According to r2SCAN+rVV10, the reaction PH3(g) → PH2* + H* (dissociative adsorption) at the two atoms of one dimer (bare Si and bare Si) on 3C-SiC(001) (2×1), H-covered apart from the site (1.52 nm² supercell) has an interatomic distance of the newly created P-Si bond in the reaction product of 2.28 Å and an interatomic distance of the newly created H-Si bond in the reaction product of 1.49 Å.